Q: What does vdW-DF give for a neutral Al vacancy (site 4 of 7) in Ti4NbAl11 (space group P4mm) (64-atom cell, from the pure elements) (remark: doubtful: it includes the strain energy of another functional's geometry)?
A: The E_f is 1.96 eV.

Task: estimate the r²SCAN result for Ti2BN(100) (space group Cmcm) (6.2 Å film).
Answer: mean NN distance 1.934 Å, distance between the top and bottom atomic planes of the slab 4.948 Å and closest atom–atom distance 1.725 Å

Task: estimate the r2SCAN+rVV10 result for a neutral Cr monovacancy in CrRh7 (space group Fm-3m) (32-atom cell, Rh-rich) (remark: doubtful).
Answer: E_f 1.44 eV

Q: What does r²SCAN give for a Zr substitutional on Bi in MgBi2O6 (space group P4_2/mnm) (1 in 8)?
A: The substitution energy is -6.29 eV.

Task: estimate the DFT-LDA result for Ti5NbAl2C4 (space group P-3m1) (remark: doubtful: it includes the strain energy of another functional's geometry).
Answer: heat of formation -0.81 eV/atom

Q: What does WC give for CdHg2S3(100) (space group Imm2) (4.1 Å film)?
A: The electron affinity (EA) is 3.91 eV.

Task: estimate the DFT-LDA result for an As substitutional on Se (4-fold site) in CaY2Se4 (space group P2/m) (1 in 16).
Answer: calculated E_LUMO − E_HOMO 0.000 eV

Task: estimate the r2SCAN+D3(BJ) result for Nb2In5 (space group P4/mbm).
Answer: density of states within about 0.4 eV of the Fermi energy 0.404 states/eV per atom

Task: estimate the PBEsol+D3 result for ordered In0.5Al0.5Sb(100) (space group P-4m2) (15.7 Å film) (remark: doubtful: it includes the strain energy of another functional's geometry).
Answer: surface energy σ 0.69 J/m^2

Task: estimate the GGA-PBEsol result for YPdGe2(010) (space group P2_1/m) (8.5 Å film).
Answer: density of states within about 0.2 eV of the Fermi energy 0.480 states/eV per atom

Task: estimate the HSE result for a Te substitutional on Se (site 2 of 2) in Y8GaP3Se4 (space group R-3m) (1 in 8).
Answer: substitution energy 1.05 eV

Q: What does GGA-PBEsol give for Y2RhSi2(010) (space group C2/m) (8.3 Å film)?
A: The surface energy σ is 1.84 J/m^2.